Simulation summary

compound & symmetry & method & result \\
\hline
Ag$_2$Mg$_7$ & P-3m1 & r²SCAN & electric field gradient V$_{zz}$ at Ag 1.53 ×10²¹ V/m²; EFG asymmetry (Ag) 0.00 \\
Fe$_2$SrF$_6$ & C2/m & r²SCAN+U shifted to the HSE06 gap & direct-transition absorption onset at α = 1 × 10⁴ cm⁻¹ 6.12 eV; calculated offset of the absorption onset above the band gap 2.51 eV; direct-transition absorption onset at α = 10 × 10⁴ cm⁻¹ 8.16 eV; direct absorption coefficient at 589 nm 0.00 per μm; theoretical maximum power conversion efficiency of a 0.5 μm thick solar cell from direct absorption 0.0 % \\